[r2SCAN] Al24TiB7N32 (P1, #1) (remark: the magnetic order is undecided): magnetization M = 0.02 μB/atom